Simulation summary

AgInSc₂ (space group P4/mmm), at 1 gigapascals / r²SCAN / density of states within about 0.2 eV of the Fermi level: 0.752 states/eV per atom / mean Fermi velocity: 3.403 10⁵ m/s
Zr2CTe (space group P63/mmc) / HSE06 / density of states within about 0.2 eV of the Fermi level: 0.181 states/eV per atom